When LaScCo4Ni2C2 [I4/mmm] is calculated with DFT-PBEsol, the density of states within about 0.4 eV of the Fermi energy is 0.698 states/eV per atom, the Voigt–Reuss–Hill shear modulus is 32.90 GPa, the Hill Young's modulus E_H is 93.58 GPa, the highest Gamma-point phonon wavenumber of the calculated cell is 664.5 cm-1 and the ν_H is 0.422. When CaZnF5 [C2/c] is calculated with DFT-PBEsol, the density of states within about 0.4 eV of the Fermi energy is 0.753 states/eV per atom, the Voigt–Reuss–Hill shear modulus is 23.92 GPa, the Hill Young's modulus E_H is 64.64 GPa, the ν_H is 0.351, the aggregate compressional wave velocity V_P is 5.585 km s⁻¹ and the v_t (polycrystal) is 2.675 km s⁻¹. When Ga4Al3N5As2 [Cm] is calculated with DFT-r2SCAN, the density of states within about 0.4 eV of the Fermi energy is 0.061 states/eV per atom. When Zr6Zn2AlIn3 [I4mm] (on the lattice of Ti6Zn2AlIn3) is calculated with DFT-PBEsol, the density of states within about 0.4 eV of the Fermi energy is 0.597 states/eV per atom. We ran DFT-PBEsol on Nb8TaW3 [C2/m] and found that its density of states within about 0.4 eV of the Fermi energy is 1.057 states/eV per atom, its Voigt–Reuss–Hill shear modulus is 46.00 GPa, its Hill Young's modulus E_H is 128.7 GPa, its highest Gamma-point phonon wavenumber of the calculated cell is 233.4 cm-1, its alloy formation enthalpy from the I4/mmm parent compounds Nb2W and Nb2Ta is 4.220 meV atom⁻¹ and its ν_H is 0.399. We ran MS-PBEl on VMoSiGe3 [Cm] and found that its density of states within about 0.4 eV of the Fermi energy is 0.361 states/eV per atom. When AlSnSeS [Ima2] is calculated with DFT-PBEsol, the density of states within about 0.4 eV of the Fermi energy is 0.293 states/eV per atom, the highest Gamma-point phonon wavenumber of the calculated cell is 456.1 cm-1 and the alloy formation enthalpy from the I4/mcm parent compounds AlSnS2 and AlSnSe2 is -0.264 meV atom⁻¹. We ran DFT-r2SCAN on Y6BiO12 [R-3] (uniaxially strained by -0.8% along [0001]) and found that its density of states within about 0.4 eV of the Fermi energy is 0.574 states/eV per atom, its strain energy E_s is 0.590 meV atom⁻¹ and its uniaxial stress σ (positive in tension) is -1.713 GPa. When ordered Zr1.75Ti0.25N [Imm2] is calculated with DFT-r2SCAN, the density of states within about 0.4 eV of the Fermi energy is 0.466 states/eV per atom, the highest Gamma-point phonon wavenumber of the calculated cell is 549.7 cm-1 and the alloy formation enthalpy from the P42/mnm parent compounds Zr2N and Ti2N is 26.80 meV atom⁻¹. We ran DFT-r2SCAN on beta-Nb2N and found that its density of states within about 0.4 eV of the Fermi energy is 0.407 states/eV per atom. We ran DFT-HSE06 on BaMo2O4 [Cmcm] and found that its density of states within about 0.4 eV of the Fermi energy is 0.181 states/eV per atom. When YNi [P2_1/m] is calculated with DFT-r2SCAN, the density of states within about 0.4 eV of the Fermi energy is 0.721 states/eV per atom and the highest Gamma-point phonon wavenumber of the calculated cell is 183.1 cm-1.